DFT (PBEsol) run on HfSn3S8, 2D slab, biaxial strain ε∥ = -1% finished: E_vac − E_CBM = 5.79 eV
PET-OMat-S (machine-learned potential) run on SnSi2 (space group Fm-3m) finished: total energy with respect to the I-4m2 structure = 594.2 meV per atom